Crystal; Space group; Theory; Result
Sb₂O₂ClF; Cm; HSE06+D3; "calculated least direct gap 4.08 eV; density 4.69 g/cm³; energy above competing phases 36 meV/atom"
LaCuSe₂; P2₁/c; HSE06; calculated least direct gap 1.72 eV